{"formula": "Al2Au2AgMgY3", "sg": "Amm2, No. 38", "xc": "r2SCAN", "avg. Bader vol. (Y) [Å^3]": 16.1, "avg. Bader vol. (Mg) [Å^3]": 7.8, "avg. Bader vol. (Ag) [Å^3]": 33.6, "avg. Bader vol. (Au) [Å^3]": 34.8, "avg. Bader vol. (Al) [Å^3]": 17.3}
{"formula": "AlSbO4", "sg": "Cmmm", "xc": "r2SCAN", "calculated band-gap energy [eV]": 2.70}
{"formula": "AlAu4Y2Si3", "sg": "P-4m2, No. 115", "xc": "r2SCAN", "calculated band-gap energy [eV]": 0.00}
{"formula": "Pd8Ti2Sc", "sg": "C2/m, No. 12", "xc": "r2SCAN", "density of states at the Fermi level [per eV per atom]": 0.56}
{"formula": "Ca2ScAlS5", "sg": "Cmc21", "xc": "r2SCAN", "E_form [eV atom⁻¹]": -2.04}
{"formula": "IrCa3O6", "sg": "P21/c, No. 14", "xc": "r²SCAN shifted to the HSE06 gap", "long-wavelength refractive index": 2.33, "high-frequency dielectric constant": 5.45, "n at 589 nm": 2.77, "optical anisotropy Δn in the long-wavelength limit": 0.098, "birefringence at a wavelength of 589 nm": 0.283, "threshold energy for direct absorption of 1 per micrometer [eV]": 2.21}
{"formula": "ScBiNa2O4", "sg": "P2/m, No. 10", "xc": "HSE06", "calculated band-gap energy [eV]": 3.17}
{"formula": "Li3V5O8", "sg": "C2/m", "xc": "HSE06", "calculated band-gap energy [eV]": 1.05}